Calculated properties

Task: estimate the r²SCAN+rVV10 result for the Pt3Ge(101) (I4/mcm)/BeO(0001)B (P63mc) interface, coincidence cell 2.
Answer: shortest distance across 2.12 Å and interface dipole 1.47 eV

Task: estimate the DFT-r2SCAN result for cubic Mn3Ni4Al [No. 229].
Answer: shear modulus 48 GPa and Young's modulus 130 GPa